DFT results

PBE+D3(BJ) predicts that MoWTe₄ [#31] ((001) plane strained biaxially by -0.5%) has a lattice parameter a of 3.467 angstrom, a b-axis lattice constant of 6.264 angstrom, a length of lattice vector c of 13.48 angstrom, a crystal density of 8.966 g cm⁻³, a mean nearest-neighbour distance of 2.737 angstrom and a shortest Mo–X distance (X in the first shell) of 2.711 angstrom.